First-principles data

crystal  symmetry  case  theory  remark  result
clean monoclinic HfO2(001) surface  -  surface Hf atom (bonded to 4 O and 2 H; 0.9 Å below the adsorbate-free surface's top heavy atom) beside reacted SiH4 (split into SiH3 (on Hf and O) and H (on Hf)), θ = 0.95 nm⁻²  r2SCAN on r2SCAN+rVV10 geometries  the surface is metastable, as it has a lower form; other products may be lower  ground-state Bader charge of Hf 2.46 e; Hf Bader charge (core-hole state, incl. hole charge) 2.54 e
hydroxylated rutile SnO2(110), with 4.7 terminal OH and 4.7 bridging OH per nm²  -  surface O atom (bonded to 3 Sn; 3.3 Å below the surface's top heavy atom; one of 6 alike)  r2SCAN on r2SCAN+rVV10 geometries  -  ground-state Bader charge of O -1.29 e; O Bader charge (core-hole state, incl. hole charge) -0.80 e
gas-phase dissociative electron attachment e⁻ + Zr(MeCp)Me → ZrMe⁻ + MeCp  -  -  PBE0-D3(BJ)//ωB97X-D3(BJ)  not checked against measurements  thermochemical threshold at 0 K 3.86 eV
gas-phase dissociation SiMe(NC4H8) → SiMe + NC4H8  -  ligand: pyrrolidino  PBE0-D3(BJ)//ωB97X-D3(BJ)  not checked against measurements  D_0 3.83 eV
substitutional nitrogen impurity (N_O) in low-density (5.53 g cm⁻³) amorphous InGaZnO4  -  O site with bonds of 1.86 Å to Ga, 1.94 Å to Zn, and 2.32 and 2.40 Å to In before substitution  r2SCAN  a learned potential made the glass; not checked against measurements, and a related check on crystals missed; one site in one model  (+/-) defect level above the top of the valence band 0.62 eV
O2* on Al/Rh-terminated RhAl(110)  -  -  RPBE//rev-vdW-DF2  the same calculation in rev-vdW-DF2 missed its lab check on binding energies; some starts fell apart, so it may be short-lived  free energy of adsorption with harmonic vibrational contributions at 200 °C and 10 Pa 0.51 eV; free energy of adsorption with harmonic vibrational contributions at 300 °C and 10 Pa 0.75 eV; free energy of adsorption with harmonic vibrational contributions at 400 °C and 10 Pa 1.00 eV
hexagonal gallium nitride  -  (H(i)–P(N)) defect complex, charge 0, spin 1/2, about Cs symmetry, nucleus: P with 1 H at 1.69 Å and 4 Ga at 2.22 to 2.27 Å, part of the defect, 1.69 Å from the atom with the most spin  HSE06  this charge is never the stable one; the isotropic part lacks core polarization  ³¹P A-tensor principal component of least magnitude 257 MHz; ³¹P hyperfine parameter Ayy (principal value of intermediate magnitude) 264 MHz; largest-magnitude principal value of the ³¹P hyperfine tensor 348 MHz
clean NiAl(110) surface  -  reacted SiH3Cl (split into SiH3 (on Ni) and Cl (on Al and Ni)), θ = 1.08 nm⁻²  r2SCAN on r2SCAN+rVV10 geometries  other products may be lower  work function after adsorption 4.72 eV
diffusion of subsurface H toward the Nb(110) surface  -  1.6 H atoms/nm², from the most stable subsurface site within 2.15 Å of the surface to the most stable surface site, tunneling neglected  r2SCAN+rVV10 + harmonic transition-state theory on rescaled rev-vdW-DF2 geometries and vibrations  -  log₁₀[k(200 °C)/s⁻¹] 11.3; log₁₀[k(300 °C)/s⁻¹] 11.6; log₁₀[k(400 °C)/s⁻¹] 11.9
amorphous Al2O3 with 7.2 F per nm²  -  ligand transfer F* + AlCl(CH3)2 → Cl* + AlF(CH3)2, which hands Cl to a top Al atom (originally bonded to 2 O and 2 F), 1.11 nm² cell  transition-state theory on HSE06-D3(BJ)//r2SCAN+rVV10  r2SCAN+rVV10 missed its lab check on barriers; a higher saddle may lie on the way; one patch of a glass that a learned potential made; the products lie above the transition state; the surface is metastable, as it has a lower form  log10 of the rate constant (s⁻¹) from the adsorbed state at 150 °C 2.8; log10 of the rate constant (s⁻¹) from the adsorbed state at 250 °C 4.7; log10 of the rate constant (s⁻¹) from the adsorbed state at 350 °C 6.0
transition state of the gas-phase ligand exchange Rh(C2H4)2(acac) + Al(CH3)3 → Rh(C2H4)2(CH3) + Al(acac)(CH3)2  -  singlet path, step 2 of 2; acac: acetylacetonate  ωB97X-D3(BJ)  -  absolute value of the imaginary frequency 70 1/cm; length of the additional Rh-Al bond between the two reactants 2.62 angstrom; Mayer bond order of the additional Rh–Al bond between the two reactants 0.27; Hirshfeld charge of the first reactant fragment 0.20 e
dissociative electron ionisation of an isolated SiHCl3 molecule into SiHCl2⁺, atomic chlorine and 2 outgoing electrons  -  -  PBE0-D3(BJ)//ωB97X-D3(BJ)  not checked against measurements  thermochemical threshold at 0 K 12.51 eV
non-crystalline SiO2  -  one Ar atom, guest stationary in the most stable position of one cell, its centre 3.05 Å from the nearest atom of the empty glass, nearest guest–host pair Ar–O at 3.10 Å  r2SCAN+rVV10  a learned potential made the glass  highest harmonic vibrational wavenumber of the guest in the rigid glass 110 1/cm; guest harm. vib. freq. (2nd highest, glass fixed) 70 1/cm; rigid-host harmonic frequency ω of guest mode 3 (in descending order of frequency) 40 1/cm
reaction SiH4* + F* → SiH3* + HF* on Si-terminated tetragonal WSi2(112)  -  -  rev-vdW-DF2  this method missed its lab check  activation energy relative to the separately adsorbed reactants 1.96 eV
N DB (neighbors: 2 Ga, 1 Al) with H added, close to the interface between Al2O3 and Al0.25Ga0.75N(0001)  -  1.3 Å deep in Al0.25Ga0.75N, interface 2, N-face (000-1) Al0.25Ga0.75N/Al2O3  r2SCAN  one site in one model; a lower structure may be missing; not checked against measurements  passivation energy ΔE_pass w.r.t. molecular H2 at EF − E_VBM = Eg/2 in Al0.25Ga0.75N (< 0 if exothermic) -2.02 eV
aqueous cleavage of the Si-O bond of Si(OSi(OH)3)2F-OSi(OH)3 (a cluster model of SiO2) by HF  -  3 extra explicit H2O, [etchant] = 1 M, associative pathway  ωB97M-V/C-PCM//B3LYP-D4  this method missed its lab check  relative free energy of the product complex (PC) at 25 °C, with the sum of the isolated reactants set to zero 16.6 kJ/mol
(0001)-oriented wurtzite AlN between short-circuited silicon-terminated CoSi2(111) electrodes  -  8 cation planes thick, fluorite-type CoSi2 strained to fit the film, abrupt single-domain model, planes counted from the interface that the polarization points away from  r2SCAN+rVV10  not checked against measurements; an electrode reconstructed  local density of states at the Fermi energy in cation plane 7 0.0030 per eV per cation; local density of states at the Fermi energy in cation plane 8 0.046 per eV per cation
diamond cubic Si  Fd-3m  vacancy of Si, charge -1, spin 1/2, about C2v symmetry, nucleus: Si with 3 Si at 2.35 to 2.40 Å, with the most spin, mean of 2 alike  PBEsol on HSE06 geometries  not the lowest state that a search found; the ground state is unsure  net spin within the atom's Voronoi cell 0.196 electrons
thermal ALD of Rh on Rh(111) from Rh(acac)(CO)2, then chd  -  doses: 10 Pa for 2 s then 100 Pa for 10 s, with 5 s purges, acac: acetylacetonate, chd: 1,3-cyclohexadiene  a mean-field microkinetic model on r2SCAN+rVV10//rev-vdW-DF2 (worse than guessing on published processes)  this model missed its lab check; the model has no sink for the precursor's carbon, so any that stays limits growth; the slab's lower magnetic state isn't used; no growth of Rh, with solid C favoured; that may be false, as this functional puts deposition too far uphill; a gap in growth may be false, as a full layer can jam in the model  net GPC (Rh, 300 °C) 0.00 atoms/nm²; net GPC (Rh, 400 °C) 0.0096 atoms/nm²
Pd (palladium)  Fm-3m  oxygen diffusing interstitially, highest-energy TS for 3D migration, O neighbors: 3 Pd  r2SCAN  run without spin, though r2SCAN would give the crystal moments; rough, from a coarse k-mesh  Ω_rel 13.0 Å^3
ordered Hf0.5Zr0.5O2  Pc  point defect Fe(Hf), polar orthorhombic phase, Hf and Zr in alternate (001) planes, charge -1, spin 5/2, about C1 symmetry, nucleus: O with 2 Zr at 2.10 to 2.23 Å, 1 Fe at 2.17 Å and 1 Hf at 2.24 Å, 2.17 Å from the atom with the most spin  r2SCAN on HSE06 geometries  -  ¹⁷O CQ -1.76 MHz; net spin within the atom's Voronoi cell 0.095 electrons
In-Ga-O in the amorphous phase (In:Ga at. ratio 3:1)  -  O atom (bonded to 1 In and 2 Ga; 3.84 Å from the defect) at interstitial H (charge -1; as a hydroxyl; nearest metals Ga at 2.4 Å, Ga at 2.5 Å, In at 2.7 Å, Ga at 2.8 Å and In at 3.0 Å)  HSE06 on r2SCAN geometries  such values missed their lab check; a learned potential made the glass; it may ionize in a larger cell; metals trap two of the electrons, and in HSE06 such forms are almost never as stable as charge +1; includes a lasting rearrangement of the glass  ¹⁷O QCC (C_Q) 6.20 MHz
Mo(PF3)4 adsorbed on Si-terminated hexagonal MoSi2(10-11)  -  -  rev-vdW-DF2  this method missed its lab check  formation energy w.r.t. Mo(s) + HF(g) + PH3(g) + H2(g) -8.32 eV
LuNiSn  Pnma  r2SCAN structure, axes b < a < c  LAK  -  ballistic conductance per unit area across the (001) plane 0.344 ×10¹⁵ S/m²; ballistic conductance per unit area across the (100) plane 0.411 ×10¹⁵ S/m²; ballistic conductance per unit area across the (010) plane 0.546 ×10¹⁵ S/m²; ballistic conductance per unit area across the (110) plane 0.505 ×10¹⁵ S/m²; ballistic conductance per unit area across the (101) plane 0.387 ×10¹⁵ S/m²; ballistic conductance per unit area across the (011) plane 0.511 ×10¹⁵ S/m²
SiC  P63mc  N on C's site at the threading edge (a-type) dislocation, 4H polytype, Burgers vector 1/3⟨11-20⟩, line along [0001], glide plane (1-100), lowest core structure found, one defect per 10.1 Å of line  r2SCAN  this method missed its lab check in Si; may not be converged with the cell's size; a better reconstructed core would probably bind less  Eb to the dislocation (Eb > 0 attractive), EF − E_VBM = 0.69 eV 1.65 eV; Eb to the dislocation (Eb > 0 attractive), EF − E_VBM = 1.38 eV 2.51 eV
the reaction CNH2* → CNH* + H* on Si-terminated Mo3Si(110)  -  -  rev-vdW-DF2  not checked against measurements  ΔE of reaction with adsorbates at infinite separation 0.50 eV
pristine Ru(0001)  -  reaction RuCpEt(CO)2 → C9H9O2Ru* + H* (by C-H scission; RuCpEt(CO)2 = dicarbonyl(cyclopentadienyl)(ethyl)ruthenium), supercell area of 1.01 nm²  RPBE//r2SCAN+rVV10  r2SCAN+rVV10 missed its lab check on barriers; a lower path may exist  activation barrier from the adsorbed state 0.37 eV; apparent barrier (transition state vs. separated reactants) 0.13 eV
diffusion of the Si vacancy along the coincidence interface of C54 TiSi2(001) with Ti-terminated TiN(111)  -  matched at 7:19 surface cells, rotated by 4.2°, TiN strained by -3.1% and -3.6%, with a the shortest axis and c the longest  PBEsol  the same calculation in r2SCAN missed its lab check; an idealized interface; not relaxed in its magnetic state; the interface was relaxed in a higher electronic state  point-defect segregation energy from bulk TiSi2 (negative if exothermic) -1.63 eV
TiSi2  Fddd  F migration by the interstitial mechanism, with a the shortest axis and c the longest, in the fastest direction, along [100], under 1 bar of F2, as if the solution stayed dilute and no compound formed  r2SCAN+rVV10 + harmonic transition-state theory on rescaled r2SCAN geometries and vibrations  not checked against measurements; beyond the dilute limit, so only a formal value  base-10 logarithm of the permeability in atoms per meter per second at 100 °C 16.0
reaction Sc(Me-amd)2* → Sc(CH3NC(CH3)NCH2)(Me-amd)* + H* on Al/Sc-terminated Al3Sc(111)  -  Me-amd: N,N'-dimethylacetamidinate  optB88-vdW//rev-vdW-DF2  this method puts whole depositions too far uphill  ΔE of reaction with adsorbates at infinite separation 0.01 eV
amorphous Si:H at 10 at.% H concentration (cell composition H12Si108)  -  reaction Si-H + H2 → Si-H + H2 of one molecule with one Si-H bond, at one representative 1.5 Å bond, attacked Si with bond lengths Si–H 1.50 Å and Si–Si 2.38, 2.39 and 2.41 Å, leaving H bonded to 1 Si  r2SCAN+rVV10  this method missed its lab check on reaction energies; a learned potential made the glass; some cells of the glass have a lower form; an exchange, so it measures only a rearrangement of the glass  ΔG_rxn (25 °C, gas-phase byproduct, each gas at 1 bar) 0.00 eV; ΔG_rxn (400 °C, gas-phase byproduct, each gas at 1 bar) 0.00 eV; ΔG_rxn (900 °C, gas-phase byproduct, each gas at 1 bar) 0.00 eV
amorphous In-Ga-Zn oxide (In:Ga:Zn = 1:1:2)  -  defect-free, quenched sample 6  r2SCAN ΔSCF  such values missed their lab check; a learned potential made the glass  shift in the average binding-energy separation (O 1s minus In 3d) with respect to crystalline In2O3 0.10 eV; shift of the average ΔBE (O 1s − Ga 2p) from its value in crystalline β-Ga2O3 -0.34 eV; shift in the average binding-energy separation (O 1s minus Zn 2p) with respect to crystalline ZnO -0.39 eV